Calculated properties

Crystal & Symmetry & Method & Computed band gap [eV] \\
\hline
ordered NiSe$_{0.5}$Te$_{0.5}$ & P$\bar{4}$m2, tetragonal & HSE06 & 0.00 \\